* Ni-Au-Cu compound Ni₂AuCu₈, (001) surface slab, about 11 Å thick (on the ordered crystal's own axes): r²SCAN workfunction 4.44 eV
* CrV₂MoO₆ (chromium vanadium molybdenum oxide) [R3], In substituting for Mo (In_{Mo}), 1 in 4: SOGGA (remark: not the ground state; doubtful) total magnetization of the cell 19 μ_B, largest single-site spin moment (m_max) 2.684 μ_B
* Zr₃Nb₂N₅ (zirconium niobium nitride) [C2/m], (100) slab, 13.8 Å film: BEEF-vdW workfunction 4.72 eV
* LaPd2Al2 [P4/nmm], Zn substituting for Pd (4-fold site), 1 in 16: PET-MAD-S 1.6 (machine-learned potential) energy of substitution 0.92 eV
* ordered Hf₀.₇₅Ti₀.₂₅O₂ [Pm], La substituting for Hf (La_{Hf}) (site 3 of 3), 1 in 12: HSE06 computed largest energy gap near the Fermi level 2.290 eV, computed electronic gap between occupied and empty levels 2.012 eV, total magnetization of the cell 1 μ_B, largest single-site spin moment (m_max) 0.552 μ_B
* La2Pt8P [Cm]: SCAN+rVV10 density of electronic states g(E) within roughly 0.4 eV on either side of the Fermi level 0.421 states/eV per atom
* rhombohedral Bi2Te3 [R-3m], sheet, 3 layers: r2SCAN+D3(BJ) cleaving energy 0.32 J/m²
* AuAsTe [P-1], (001) surface, 12.1 Å film: rev-vdW-DF2 (remark: doubtful: it includes the strain energy of another functional's geometry) surface energy 0.36 J/m²
* Ba-Sr-Au-Sn compound Ba₃SrAu₄Sn₂ [C2]: LDA (remark: doubtful: it includes the strain energy of another functional's geometry) mixing enthalpy with respect to Immm Ba₂Au₂Sn and Immm Sr₂Au₂Sn 6.705 meV/atom
* La4IrSe2S [P2/m]: HSE06 density of electronic states g(E) within roughly 0.4 eV on either side of the Fermi level 0.495 states/eV per atom
* W-Ru-Ni compound W₂RuNi [P4/mmm], Cu substituting for Ru (Cu_{Ru}), 1 in 8: r²SCAN energy of substitution 0.94 eV
* Ta4AlC3 [P63/mmc]: HISS density of electronic states g(E) within roughly 0.4 eV on either side of the Fermi level 0.266 states/eV per atom
* TiAl3 [I4/mmm], In substituting for Al (site 3 of 5), 4.17% In: r²SCAN unit-cell edge length a 3.875 Å, lattice parameter c 33.74 Å, doped-site bond distance d_avg, averaged over the 12 nearest neighbours 2.871 Å, relative change in volume per atom 1.517 %
* ordered GaAs₀.₇₅Sb₀.₂₅ [Pmm2], neutral As vacancy (V_{As}) (site 2 of 2), 32-atom cell, from the pure elements: PBEsol defect formation energy 3.01 eV
* ordered CdSe₀.₈Te₀.₂ [I4̄], neutral Cd vacancy (V_{Cd}) (next to 4 Se), 30-atom cell, from the pure elements: HSE06 (remark: doubtful: it includes the strain energy of another functional's geometry) defect formation energy 4.39 eV
* Ga₃As₂Sb [P4̄m2], neutral As vacancy (V_{As}) (site 3 of 3), 24-atom cell, from the pure elements: HSE06 (remark: doubtful: it includes the strain energy of another functional's geometry) defect formation energy 3.38 eV
* La₂TeH₄ [R3̄m], P substituting for Te (P_{Te}), 25% P: LDA (VWN) total magnetization of the cell 0.998 μ_B, largest single-site spin moment (m_max) 0.435 μ_B
* Ni-Cu compound NiCu₅ [P3̄m1], (112̄0) slab, 7.5 Å film: r²SCAN density of electronic states g(E) within roughly 0.2 eV on either side of the Fermi level 0.438 states/eV per atom, spin polarization near the Fermi level -18.45 %, largest single-site spin moment (m_max) 0.632 μ_B
* Sc₂Rh₄Ag₂B (scandium rhodium silver boride) [I4/mmm]: HISS density of electronic states g(E) within roughly 0.4 eV on either side of the Fermi level 0.197 states/eV per atom, Voigt–Reuss–Hill shear modulus 64.49 GPa, Hill Young's modulus E_H 171.6 GPa, c11 273.7 GPa, c12 74.34 GPa, c13 146.2 GPa
* c-trizirconium tetranitride [I4̄3d], Cu substituting for Zr (Cu_{Zr}), 16.7% Cu: r²SCAN doped-site bond distance d_avg, averaged over the 8 nearest neighbours 2.378 Å, relative change in volume per atom -1.585 %
* CaTl₂Br₄ (calcium thallium bromide) [C2/m], (100) slab, 18.3 Å film: HISS valence band maximum below the vacuum level 7.11 eV
* MgSnO2 [Pmm2], Sb substituting for Sn (site 1 of 2), 1 in 6: HSE06 computed largest energy gap near the Fermi level 1.387 eV, computed electronic gap between occupied and empty levels 0.000 eV
* La-Pd-Au compound La₅Pd₂Au [I4/mcm], neutral Au vacancy (V_{Au}), 32-atom cell: HSE06 density of electronic states g(E) within roughly 0.4 eV on either side of the Fermi level 0.891 states/eV per atom
* Li-Tl compound Li₃Tl [Fm3̄m], Cd substituting for Tl (Cd_{Tl}), 1 in 8: HISS density of electronic states g(E) within roughly 0.4 eV on either side of the Fermi level 0.328 states/eV per atom